Formula, Symmetry, Case, Method, Remark, Result
CdZn2Te3, No. 156, -, GGA-PBEsol, doubtful, average high-frequency dielectric constant 9.582; orientationally averaged refractive index in the long-wavelength limit 3.095
Ca6As3P, No. 8, in the unit cell of Sr6As3P, r2SCAN meta-GGA, -, hole effective mass (harmonic mean over directions) 0.415 m0
C20H18, No. 5, -, rVV10, -, hole effective mass (harmonic mean over directions) 3.403 m0
In3AlN3Sb, No. 156, -, PET-OMat-S (machine-learned potential), -, enthalpy of formation -0.2 eV atom⁻¹
In3GaO, Pm-3m, -, MACE-MPA-0 (machine-learned potential), -, polycrystalline longitudinal elastic wave velocity v_l 2.559 km s⁻¹; isotropic aggregate V_S 1.132 km s⁻¹; elastic Debye temperature θ_D 138.1 K
InSbSe4, No. 13, -, HISS, doubtful, calculated band gap 1.0 eV
HfZr7C4N, R3m, -, DFT-LDA, -, mean atomic volume 15 Å3/atom
MgCuZn2O4, No. 121, -, PBEsol+U, -, net magnetization 0.1 μ_B/atom
CaNbVO6, No. 2, "67% unlike-species pairs, P-1 ordering", HLE17, -, median energy of optical transitions 5.794 eV
PSF3 (thiophosphoryl fluoride), No. 31, P = 4 GPa, HSE06+D3, -, mean atomic volume 15 Å3/atom
Sc4In3N7, I4/mmm, at 12 GPa, GGA-PBEsol, doubtful: the gap is so narrow that the bands may be inverted, electron effective mass 0.26 m0
LiCd2GaTe4, No. 82, -, MACE-MPA-0 (machine-learned potential), -, G_H 12.55 GPa; Hill Young's modulus E_H 32.84 GPa; C11 38.66 GPa; C12 23.53 GPa; C13 23.50 GPa; C33 38.48 GPa
ZrMn6AlIn3Sn2, P-6m2, spins ferromagnetic, GGA-PBEsol, -, cell length a 5.264 Å; length of lattice vector c 8.791 Å; crystal density 8.104 g cm⁻³; average nearest-neighbor distance ⟨d_NN⟩ 2.650 Å
Nb6Pd3Au, Amm2, -, r2SCAN+SOC, -, enthalpy of formation -0.3 eV atom⁻¹
Sr3SiO, No. 62, under +0.75% shear between [100] and [010], r2SCAN meta-GGA, -, average nearest-neighbor distance ⟨d_NN⟩ 2.686 Å; shortest bond length from Si to its first coordination sphere 3.186 Å; longest Si–X distance (X = first-shell neighbor) 3.560 Å
Ge5STe4, No. 166, -, r2SCAN meta-GGA, doubtful: the gap is so narrow that the bands may be crossed or inverted, calculated smallest valence-to-conduction band gap at the same k-point 0.117 eV
U2Rh2Sn, No. 127, (001) plane strained biaxially by +3%, GGA-PBEsol, -, net magnetization 0.5 μ_B/atom
WNb3S7Te, No. 6, P = 3 GPa, GFN1-xTB (tight binding), -, density of electronic states g(E) within roughly 0.4 eV on either side of the Fermi level 0.732 states/eV per atom
Ca2Pt2Ga, No. 71, -, GGA-PBEsol, -, calculated band gap 0.0 eV
Y2Zr6SO, No. 225, in the unit cell of Sc2Zr6SO, TM, -, density of electronic states g(E) within roughly 0.2 eV on either side of the Fermi level 0.653 states/eV per atom
SrReF6, No. 166, in the unit cell of BaReF6, TM, doubtful, electron effective mass 5.17 m0
Zn3Lu4Ga, No. 123, -, r2SCAN meta-GGA, -, enthalpy of formation -0.4 eV atom⁻¹
In7AlP8, No. 25, -, GGA-PBEsol, -, mean atomic volume 21 Å3/atom
ZnGaSnBi3, No. 44, in the unit cell of ZnGaSnSb3, r2SCAN meta-GGA, -, average nearest-neighbor distance ⟨d_NN⟩ 2.678 Å; average nearest-neighbor distance at the 4-coordinate Bi site 2.716 Å
TiPd3Au2, No. 65, -, GGA-PBEsol, -, lowest optical phonon frequency at Γ (imaginary shown as negative) 88.76 cm-1
TiSn3S6Se2, R-3m, -, r2SCAN+rVV10, -, mean atomic volume 23 Å3/atom
Ru2Pt4CoCu, No. 21, -, GGA-PBEsol, -, enthalpy of formation 0.0 eV atom⁻¹
Pb2Mg6Se7S, No. 8, -, r2SCAN meta-GGA, -, electron effective mass 0.31 m0
Cu4AgSn, C2, -, MACE-MPA-0 (machine-learned potential), -, lowest optical phonon frequency at Γ (imaginary shown as negative) 54.77 cm-1
CuCd2GaTe4, I-42m, -, HSE06 hybrid DFT, -, calculated band gap 1.3 eV
Ca4Co3Ir3Pb2, No. 166, -, r2SCAN meta-GGA, -, density of electronic states g(E) within roughly 0.4 eV on either side of the Fermi level 0.715 states/eV per atom; DOS spin polarization near E_F -22.79 %; largest atomic spin magnetic moment 1.832 μ_B
La4Cu4O4SSe3, No. 99, -0.8% axial strain in the [110] direction, PET-MAD-S 1.6 (machine-learned potential), -, mean atomic volume 18 Å3/atom